- Cs3KMn2F12 in P-4m2: PBE+U enthalpy of formation -2.92 eV per atom